Calculated properties

## interstitial H near the Si(111)/SiO$_2$ interface, 0.1 Å from interface 2 in a-SiO$_2$, bonded to 2 Si for q = +1 and to 1 Si for q = -1
DFT-HSE06 results
remark: one site in one model; a metastable level; this method missed its lab check; includes rebonding
vertical level above valence band of Si (charge -1 to 0): 0.37 eV
relaxation energy after the vertical transition (charge -1 to 0): 0.48 eV
mass-weighted displacement ΔQ between the charge states (0/-1): 3.8 amu^½ Å